Computed values

At the SevenNet-0+D3(BJ) (machine-learned potential) level, RbAlS2 (Ama2) shows a formation energy of -1.35 eV per atom.
At the SevenNet-l3i5 (machine-learned potential) level, NiPtAg4Cu10 (Pm) shows a formation energy of 0.08 eV per atom.
According to HSE06, YAu6Al (C2/m) (remark: doubtful: it includes the strain energy of another functional's geometry) has a formation energy of -0.46 eV per atom.
According to HSE06, Ti4Ir3 (P63/m) (remark: doubtful: it includes the strain energy of another functional's geometry) has a formation energy of -0.85 eV per atom.
According to MS1, TiCr5Si2 (P-4m2) (remark: doubtful: it includes the strain energy of another functional's geometry) has a formation energy of -0.13 eV per atom.
According to PET-OMat-S (machine-learned potential), ordered CuS0.5Te0.5 (P4mm) (remark: doubtful: it includes the strain energy of another functional's geometry) has a formation energy of -0.09 eV per atom.
According to TM, Y2PdSe (R-3m) (remark: doubtful: it includes the strain energy of another functional's geometry) has a formation energy of -1.22 eV per atom.
According to r2SCAN, A15 Ti3Ir has a formation energy of -0.62 eV per atom.